Computed values

amorphous In-Ga-Zn oxide (In:Ga:Zn = 1:3:2), Zn atom (bonded to 3 O; 3.31 Å from the defect) at an O vacancy holding one H (charge +1; as H on metal; the missing O was bonded to 2 In, 1 Ga and 1 Zn; nearest metals In at 2.0 Å, Zn at 2.1 Å, In at 2.4 Å, Ga at 3.0 Å and Ga at 3.3 Å) by r²SCAN (remark: not checked against measurements; a learned potential made the glass; without the cell's charged background, about 0.2 eV higher per unit of positive charge; with the core hole its sign may differ) → Zn 1s BE shift (initial state only) vs. mean Zn BE of the defect-free film 0.78 eV, defect-induced initial-state shift in the Zn 1s binding energy of the same atom 0.02 eV
amorphous indium-zinc oxide (1:3 In:Zn), Zn atom (bonded to 4 O; 3.58 Å from the defect) at an O vacancy (charge +2; the missing O was bonded to 2 In and 2 Zn; nearest metals Zn at 2.1 Å, Zn at 2.5 Å, In at 2.5 Å, Zn at 2.9 Å and In at 2.9 Å) by r²SCAN (remark: not checked against measurements; a learned potential made the glass; includes a lasting rearrangement of the glass; without the cell's charged background, about 0.2 eV higher per unit of positive charge; with the core hole its sign may differ) → Zn 1s BE shift (initial state only) vs. mean Zn BE of the defect-free film -0.17 eV, defect-induced initial-state shift in the Zn 1s binding energy of the same atom -0.02 eV
amorphous gallium-zinc oxide (1:2 Ga:Zn), Zn atom (bonded to 4 O; 3.53 Å from the defect) at an O vacancy (charge 0; the missing O was bonded to 1 Ga and 2 Zn; nearest metals Zn at 1.3 Å, Ga at 1.6 Å, Zn at 1.7 Å, Zn at 3.4 Å and Ga at 3.5 Å) by r²SCAN (remark: not checked against measurements; a learned potential made the glass; with the core hole its sign may differ) → Zn 1s BE shift (initial state only) vs. mean Zn BE of the defect-free film 0.04 eV, defect-induced initial-state shift in the Zn 1s binding energy of the same atom 0.01 eV
amorphous gallium-zinc oxide (1:5 Ga:Zn), Zn atom (bonded to 4 O; 2.99 Å from the defect) at an O vacancy (charge +2; the missing O was bonded to 1 Ga and 2 Zn; nearest metals Zn at 2.0 Å, Zn at 2.7 Å, Ga at 2.7 Å, Zn at 2.8 Å and Zn at 3.0 Å) by r²SCAN (remark: not checked against measurements; a learned potential made the glass; includes a lasting rearrangement of the glass; without the cell's charged background, about 0.2 eV higher per unit of positive charge; with the core hole its sign may differ) → Zn 1s BE shift (initial state only) vs. mean Zn BE of the defect-free film 0.23 eV, defect-induced initial-state shift in the Zn 1s binding energy of the same atom 0.16 eV
amorphous indium-zinc oxide (1:2 In:Zn), Zn atom (bonded to 4 O; 3.38 Å from the defect) at an O vacancy holding one H (charge -1; as H on metal; the missing O was bonded to 5 Zn; nearest metals Zn at 1.8 Å, Zn at 1.9 Å, Zn at 2.1 Å, Zn at 2.2 Å and Zn at 2.3 Å) by r²SCAN (remark: not checked against measurements; a learned potential made the glass; it may ionize in a larger cell; metals trap two of the electrons, and in HSE06 such forms are almost never as stable as charge +1; without the cell's charged background, about 0.2 eV higher per unit of positive charge; with the core hole its sign may differ) → Zn 1s BE shift (initial state only) vs. mean Zn BE of the defect-free film -0.21 eV, defect-induced initial-state shift in the Zn 1s binding energy of the same atom -0.01 eV
amorphous indium-zinc oxide (2:1 In:Zn), Zn atom (bonded to 4 O; 3.75 Å from the defect) at an O vacancy holding two H (charge 0; as two H on metals; the missing O was bonded to 4 In; nearest metals In at 2.1 Å, In at 2.3 Å, In at 2.4 Å, In at 2.8 Å and Zn at 3.7 Å) by r²SCAN (remark: not checked against measurements; a learned potential made the glass; with the core hole its sign may differ) → Zn 1s BE shift (initial state only) vs. mean Zn BE of the defect-free film -0.35 eV, defect-induced initial-state shift in the Zn 1s binding energy of the same atom -0.16 eV
amorphous oxide with a metal composition of In:Ga:Zn = 2:1:3, Zn atom (bonded to 3 O and 1 H; to 4 O without the defect; 1.72 Å from the defect) at an O vacancy holding one H (charge +1; as H on metal; the missing O was bonded to 1 Ga and 3 Zn; nearest metals Zn at 1.8 Å, Zn at 2.0 Å, Zn at 2.3 Å, Ga at 2.9 Å and Zn at 3.4 Å) by r²SCAN (remark: not checked against measurements; a learned potential made the glass; without the cell's charged background, about 0.2 eV higher per unit of positive charge; with the core hole its sign may differ) → Zn 1s BE shift (initial state only) vs. mean Zn BE of the defect-free film 0.41 eV, defect-induced initial-state shift in the Zn 1s binding energy of the same atom 0.49 eV
amorphous gallium-zinc oxide (1:1 Ga:Zn), Zn atom (bonded to 4 O; 3.73 Å from the defect) at an O vacancy with one H 2.2 Å away (charge -1; as H on metal; the missing O was bonded to 2 Ga and 2 Zn; the metals nearest to the vacant site are Ga at 1.4 Å, Ga at 1.6 Å, Zn at 2.1 Å, Zn at 2.6 Å and Zn at 2.7 Å) by r²SCAN (remark: not checked against measurements; a learned potential made the glass; metals trap two of the electrons; without the cell's charged background, about 0.2 eV higher per unit of positive charge; with the core hole its sign may differ) → Zn 1s BE shift (initial state only) vs. mean Zn BE of the defect-free film -0.05 eV, defect-induced initial-state shift in the Zn 1s binding energy of the same atom -0.10 eV
amorphous oxide with a metal composition of In:Ga:Zn = 3:2:1, Zn atom (bonded to 4 O and 1 H; to 4 O without the defect; 1.82 Å from the defect) at interstitial H (charge -1; as H on metal; nearest metals Ga at 1.6 Å, Zn at 1.8 Å, Ga at 2.9 Å, Ga at 3.2 Å and In at 3.4 Å) by r²SCAN (remark: not checked against measurements; a learned potential made the glass; usually not the lowest form at this charge; without the cell's charged background, about 0.2 eV higher per unit of positive charge; with the core hole its sign may differ) → Zn 1s BE shift (initial state only) vs. mean Zn BE of the defect-free film 0.14 eV, defect-induced initial-state shift in the Zn 1s binding energy of the same atom -0.01 eV